| crystal | symmetry | functional | remark | energy of formation [eV/atom] |
|---|---|---|---|---|
| FrRbK2Br2Cl2 | P2/m | DFT-PBEsol | - | -1.9 |
| Hf2Pt2GaBi | I-42d | r2SCAN+D3(BJ)-ATM | - | -0.9 |
| Al5AsTe3Se | Imm2 | DFT-PBEsol | - | -0.3 |
| Co4Ag4CuRu3 | Cm | MACE-MPA-0 (machine-learned potential) | - | 0.5 |
| Zr2Pt3Si4 | Cmce | DFT-HSE06 | doubtful: it includes the strain energy of another functional's geometry | -1.0 |
| Mg2Cd6TeSSe6 | P1 | DFT-PBEsol | - | -0.7 |
| Cd2Hg3S2Te3 | R3m | DFT-HSE06 | doubtful: it includes the strain energy of another functional's geometry | -0.4 |
| FeBiO4 | I4_1md | DFT-PBEsol | - | -1.1 |
| ScTi2N2 | Immm | MACE-MPA-0 (machine-learned potential) | - | -1.6 |
| MoRu2Ni | Imm2 | DFT-r2SCAN | - | 0.1 |
| KRb5Br6 | Cm | PET-OMAD-S+D3(BJ) (machine-learned potential) | - | -2.0 |
| Ga2Al3O8 | C2/m | DFT-r2SCAN | - | -2.7 |
| KRbNbBr2I4 | C2 | PET-OMAD-S (machine-learned potential) | - | -1.2 |
| BaSrMgIn | F-43m | MACE-MPA-0 (machine-learned potential) | - | -0.3 |
| LuCuO2 | R-3m | r2SCAN+rVV10 | - | -2.6 |
| InNbO4 | P2/c | SevenNet-0 (machine-learned potential) | - | -2.2 |
| Ti6Pb2O | P-3m1 | DFT-r2SCAN | - | -0.8 |
| Al4BN4P | Cm | PET-OMat-S (machine-learned potential) | - | -0.9 |
| VNbO4 | P2/c | DFT-HSE06 | - | -2.8 |
| Ba3Ta2TiO9 | P-3m1 | SevenNet-0 (machine-learned potential) | - | -3.0 |
| Au4In2Sb | R-3m | DFT-r2SCAN | - | -0.1 |
| Fr3Bi | Fm-3m | DFT-r2SCAN | - | -0.4 |
| Rb2VCl4Br2 | I4/mmm | MACE-MPA-0 (machine-learned potential) | - | -1.6 |
| SrRh2Ga2 | Fddd | GAM | doubtful: it relaxed to a cell whose proportions differ from the given one's by over 8% | -0.5 |